Calculated properties

We ran DD-r2SCANH with spin-orbit coupling on In₂TeS₄ in Pnna, orthorhombic and found that its computed band gap Eg is 2.6 eV.
When Mg₃Al₄Ir(HPO₄)₄(PO₄)₄·8H₂O in P1, triclinic is calculated with r2SCAN, the computed band gap Eg is 2.2 eV.
We ran HSE06 on AlSb₂Se₂Br₄ in P1̄, triclinic and found that its computed band gap Eg is 1.6 eV.
We ran HSE06 on Ba₂InO₃Br in P4/nmm, tetragonal and found that its computed band gap Eg is 3.3 eV.
We ran HSE06 on BiMoO₄ in Cmcm, orthorhombic and found that its computed band gap Eg is 0.0 eV.
When SrAl4O7 in C2/c is calculated with r2SCAN+rVV10, the computed band gap Eg is 4.4 eV. In experiments on SrAl4O7 (C2/c), the optical gap is 5.11 eV (powder, doped with 15% Dy3+, combustion synthesis, UV absorption).
When YAl₃N₄ in Cm, monoclinic is calculated with G0W0 with spin-orbit coupling, the computed band gap Eg is 4.1 eV.
We ran an optimally tuned hybrid on phosphorus(III) oxide in P2₁/m, monoclinic and found that its computed band gap Eg is 6.8 eV.
When Pt2In2O7 in Fd-3m is calculated with HSE06, the computed band gap Eg is 3.8 eV.
We ran r2SCAN on spinel CuCo2Se4 in Fd-3m and found that its computed band gap Eg is 0.0 eV.
We ran HSE06 on Ag2Ga2Te3S in C2 and found that its computed band gap Eg is 1.4 eV.
When Ba₂₄Cr₇TeO₄₈ in Cm, monoclinic is calculated with HSE06, the computed band gap Eg is 1.9 eV.